DFT results

At the r2SCAN meta-GGA level, an In atom (bonded to 5 O; 3.40 Å from the defect) at interstitial H (charge -1; as H on metal; nearest metals In at 1.8 Å, In at 2.0 Å, In at 3.1 Å, In at 3.4 Å and In at 3.4 Å) in amorphous In2O3 (a-In2O3) (remark: such values missed their lab check, which had only other elements; a learned potential made the glass; usually not the lowest form at this charge; includes a lasting rearrangement of the glass) shows a ¹¹⁵In quadrupolar coupling constant C_Q of -55 MHz and a quadrupolar asymmetry of 0.41.
At the r2SCAN + spin-orbit coupling level, GaPdSc (No. 62) (geometry optimized at the r²SCAN level, axis convention b < a < c) shows a G/A (ballistic) across (111) of 0.585 ×10¹⁵ S/m².
According to ωB97M-V//ωB97X-D3(BJ), the gas-phase fragmentation pathway [AlS]⁺ → [S]⁺ + Al (remark: not checked against measurements) has an energy of dissociation at 0 K of 5.55 eV.
At the PBEsol (partly with r2SCAN force constants) + T-matrix and Boltzmann transport level, F on N's site in wurtzite GaN (P63mc) (neutral, F relaxed off the site, like an interstitial beside a vacancy, averaged over directions) (remark: the same calculation in r2SCAN missed its lab check) shows a number density of defects degrading the 300 K lattice thermal conductivity by 10% of 2.4e+18 per cm³ and a number density of defects degrading the 300 K lattice thermal conductivity by 50% of 4e+19 per cm³.
According to ωB97X-D3(BJ), gaseous SiCl(NMe2)2 (name: chlorobis(dimethylamido)silicon) has a zero-point energy correction of 4.589 eV.
According to rev-vdW-DF2//r2SCAN+rVV10, the etch step (*Si)2SiF2 + HF(g) + HF(g) → (*Si)SiF3 + *SiH + HF(g) (HF breaking the Si-Si back bond, with a second HF as the proton's relay; once the site has reacted with 1 HF) on Si(100)(2×1)-H, one H atop each dimer atom (1.18 nm² supercell) (remark: not checked against measurements; other bonds change too) has a ΔE (separated reactants → separated products) of -1.11 eV, a reaction energy before product desorption, relative to the separated reactants of -1.31 eV and an energy of the desorbed gaseous product relative to its adsorbed state of 0.21 eV.
At the DFT-LDA level, halite-structured AlN with a cation-site Mg occupancy of 4.17% and an anion-site O occupancy of 4.17% (zero stress, one Al46Mg2N46O2 special quasirandom structure (SQS)) (remark: not checked against measurements) shows a cell parameter a of 4.020 Å.
According to r2SCAN ΔSCF, mercury replacing silicon (Hg_Si) in alpha-quartz SiO2 (charge -2, atom: Si with 4 O at 1.56 to 1.65 Å, 3.4 Å from the defect) (remark: such values missed their lab check; the frozen core may make Si's shifts 10 to 20% too large) has a binding-energy shift of the Si 2p photoemission peak from its position in the defect-free material of -2.81 eV, an initial-state contribution to the Si 2p core-level shift relative to the perfect crystal of -2.65 eV and a final-state term of the Si 2p CLS (referenced to the defect-free bulk) of -0.16 eV.
According to ωB97X-D3(BJ), gaseous ZrMe2 (name: dimethylzirconium) (remark: a ground state's spin is unsure) has a r(Zr-C) (center to ligand) of 2.212 Å and a C-Zr-C bond angle of 119 °.
According to r2SCAN meta-GGA, monoclinic (P21/c) ZrO2 with Lu on 6.25% of the cation sites and compensating vacancies on 1.56% of the O sites (clamped to the polar phase's (001) plane at -2% biaxial strain, in its own lowest orientation, one quasi-random Zr30Lu2O63 cell) (remark: not checked against measurements) has a mean static relative permittivity at constant strain of 18.7, a static κ normal to the film at fixed strain, long axis out-of-plane, 2-fold axis in-plane of 16.1, an ε_∞ (mean) of 4.81, a minimum principal static dielectric constant (clamped, constant strain) of 15.8, an intermediate principal value of the clamped static dielectric tensor of 19.8 and an ε_max^S (static, largest principal value) of 20.5.
According to B3LYP-D4/C-PCM, the first transition state in the aqueous cleavage of the Si-O bond of Si(NHSiH3)(OSiH3)(OH)-OSiH3 (a cluster model of silicon oxynitride) by HF2⁻ (3 further explicit waters, etchant at 1 mol/L, associative path; at this point: Si-F forms) has a Si–O(leaving group) distance of 1.671 Å, an unsigned wavenumber of the imaginary mode of 111 cm^-1, a Si-F distance (forming bond) of 2.286 Å and an entering group–reaction centre–leaving group angle of 179 °.
According to HSE06 + transition-state theory with r2SCAN prefactors, H interstitial in an amorphous In-Ga mixed oxide (In:Ga = 3:1 by moles of metal) (180-atom supercell, sample 1) (remark: a learned potential made the glass; the activation energy is too high, to judge by measurements) has a diffusion activation energy of the defect (charge state +1, 100–400 °C) of 1.23 eV and a base-10 logarithm of the diffusivity prefactor D_0 in cm²/s in the +1 charge state, 100–400 °C of -1.4.
At the r2SCAN meta-GGA level, an O atom (bonded to 3 Ga; 2.64 Å from the defect) at interstitial H (charge +1; as a hydroxyl; nearest metals Ga at 2.3 Å, In at 2.5 Å, In at 2.5 Å, Ga at 2.7 Å and Ga at 2.9 Å) in amorphous In-Ga mixed oxide with a molar In-to-Ga ratio of 1:2 (remark: not checked against measurements; a learned potential made the glass; without the cell's charged background, about 0.2 eV higher per unit of positive charge; with the core hole its sign may differ) shows an initial-state chemical shift of the O 1s binding energy from its mean in the defect-free film of 0.36 eV and an O 1s binding energy shift without final-state effects, relative to the same atom in the absence of the defect of 0.13 eV.
At the ωB97M-V/SMD//B3LYP-D4 level, the second transition state in the aqueous cleavage of the Sn-O bond of Sn(OH)3-OSi(OH)3 (a cluster model of a silicate of Sn) by F⁻ (3 further explicit waters, etchant at 1 mol/L, a path on which the metal first binds the new group; at this point: 2 H transfers) shows a Wiberg index of the scissile Sn–O bond to the leaving group of 0.33, a net atomic charge of the tin centre from intrinsic atomic orbitals of 1.96 e and an IAO partial charge of the leaving oxygen atom of -0.97 e.
According to r2SCAN meta-GGA, 1/2[1-10](110) slip in TaC (No. 225) (ε_⊥ = +3% (tension positive), energies as enthalpies at the resulting constant normal stress) has a length of the slip vector, b of 3.155 Å.
According to r2SCAN-D4//PBE0-D3(BJ), the gas-phase reaction SbI3 → SbI2 + I has a bond dissociation enthalpy at 298 K of 196.9 kJ/mol.
According to DFT-LDA, the P21/c monoclinic phase of HfO2 with Mg dopants at 3.12% of cation sites and charge-neutralizing O vacancies at 1.56% of sites (polar-phase (111) in-plane lattice, ε_∥ = +1%, this phase in its lowest-energy epitaxial orientation, single quasirandom Hf31MgO63 supercell) (remark: not checked against measurements) has a mean static relative permittivity at constant strain of 18.1, a clamped static out-of-plane κ for a long axis about 55° and a 2-fold axis about 55° to the film normal, the normal lying in the obtuse angle of 19.5, an ε_∞ (mean) of 5.09, a minimum principal static dielectric constant (clamped, constant strain) of 15.8, an intermediate principal value of the clamped static dielectric tensor of 18.6 and an ε_max^S (static, largest principal value) of 19.9.
According to harmonic transition-state theory on r2SCAN+rVV10//rev-vdW-DF2, the CH3CCH* → CH3CC* + H* step on the Al-terminated γ-TiAl(110) slab (remark: the same calculation in rev-vdW-DF2 missed its lab check on barriers; the slab's lower magnetic state isn't used) has a log10 of the rate constant of the forward reaction in s⁻¹ at 200 °C of 8.5, a log10 of the rate constant of the forward reaction in s⁻¹ at 300 °C of 9.4, a log10 of the rate constant of the forward reaction in s⁻¹ at 400 °C of 10.0, a log10 of the reverse rate constant in s⁻¹ at 300 °C, per site at unit coverages of 5.4 and a log10 of the reactive sticking coefficient at 300 °C of 0.0.
At the r2SCAN ΔSCF on HSE06 geometries level, a Hf atom (bonded to 5 O at 1.94 to 2.24 Å and 1 Si at 2.86 Å; 2.0 Å from the defect's centre; 1.2 Å into the amorphous HfO2 from the interface) at an O vacancy (charge 0; 0.3 Å into the amorphous HfO2 from the interface) in a stack of amorphous HfO2 on amorphous SiO2 (remark: atoms' shifts narrowly missed their lab check; one small model of the interface; the frozen core made Hf's shifts 21% too large in test molecules) shows a Hf 4f CLS vs. the same atom with the defect absent of -0.16 eV.
At the DFT (PBEsol) level, vacancy-mediated titanium self-diffusion in alpha-Ti (path: a nearest-neighbour hop in the basal plane) shows a migration energy of 0.52 eV.
According to HSE06 (partly with r2SCAN force constants), wurtzite BeO (P63mc) has a frequency of the highest phonon mode of 33.0 THz, a speed of sound of the slow TA branch averaged over all directions of 7.13 km s⁻¹, an angle-averaged fast transverse acoustic (FTA) wave speed of 7.52 km s⁻¹ and an angle-averaged longitudinal acoustic (LA) velocity of 12.3 km s⁻¹.
At the rev-vdW-DF2 level, CH3CH2CH2 adsorbed on the (111) facet of CoSi2 with Si as the terminating layer shows a nearest surface Si distance from adsorbate C of 1.92 Å and a carbon–carbon bond length in the adsorbate of 1.53 Å.
At the r2SCAN+rVV10 level, PH3/a-InGaZnO4 with 6.9 surface OH groups per nm² (0.86 intact molecules per nm²) (remark: one small patch, and a learned potential made the glass; the surface is metastable, as it has a lower form) shows a Bader charge on the adsorbate (net, positive for electron loss) of 0.10 e and a shift in the local vacuum level above the surface upon adsorption of -0.31 eV.
At the HSE06-D3(BJ) on r2SCAN+rVV10 geometries level, a parallel bilayer of InSe in AbbA AbbA stacking (P_⊥ = 4 GPa, sites bottom → top, anions uppercase) (remark: not checked against measurements; sensitive to the layer spacing, which this method didn't relax) shows an energy (enthalpy) relative to AbbA BccB stacking of 397.49 meV per unit cell.